According to PBEsol, a single Ti adatom at a triangular-microfacet step edge (B step) on the (0001) face of Mg (remark: the same calculation in r2SCAN+rVV10 missed its lab check on barriers; the adatom is metastable, as it's lower once it enters or rearranges the surface) has a diffusion barrier for hopping along the lower step edge of 0.102 eV.
At the PBEsol level, a Nb monomer at a close-packed step on Au(100) (remark: the same calculation in r2SCAN+rVV10 missed its lab check on barriers; the adatom is metastable, as it's lower once it enters or rearranges the surface) shows a diffusion barrier for hopping along the lower step edge of 0.501 eV.
At the RPBE level, the W monomer at an A step (square microfacet) on Zr(0001) (remark: the same calculation in r2SCAN+rVV10 missed its lab check on barriers; the adatom is metastable, as it's lower once it enters or rearranges the surface; it may sink or react before it hops; the slab's magnetism may be an artefact) shows a diffusion barrier for hopping along the lower step edge of 0.884 eV.
According to PBEsol, a single Ru adatom at an A step (with a square microfacet) of Zn(0001) (remark: the same calculation in r2SCAN+rVV10 missed its lab check on barriers; the adatom is metastable, as it's lower once it enters or rearranges the surface; the adatom is partly embedded, or the surface buckles under it; probably depends on the cell's size) has a diffusion barrier for hopping along the lower step edge of 0.647 eV.